Formula; Space group; Functional; Energy of mixing from Zr2NiS4 and Hf2NiS4 in the Cm structure [meV/atom]
HfZrNiS₄; Cm; AM05+U; 3.976